Simulation summary

Within DFT-HSE06, the (B_C + Sc_Si) complex in 4H-SiC (4H polytype, charge -1, spin 1/2, on the hexagonal site of C and the quasi-cubic site of Si, about Cs symmetry, nucleus: Si with 3 C at 1.88 to 1.89 Å and 1 B at 1.90 Å, 1.9 Å from the atom with the most spin, mean of 2 alike) is found to have a local spin population from Voronoi analysis of 0.010 electrons, an integrated s spin density inside the atomic PAW sphere of -0.003 electrons, a net p-electron spin within the atom's projector augmented-wave sphere of -0.006 electrons and a d-orbital spin population in the atom's PAW sphere of 0.010 electrons.
Within r²SCAN on HSE06 geometries, the (Ba_Hf + F_i) complex in baddeleyite-type HfO2 (charge 0, spin 1/2, about C1 symmetry, nucleus: F with 3 Hf at 2.17 to 2.66 Å, 2 O at 2.27 to 2.37 Å and 1 Ba at 2.40 Å, part of the defect, 3.02 Å from the atom with the most spin) (remark: a lower, rearranged state exists) is found to have a local spin population from Voronoi analysis of 0.000 electrons.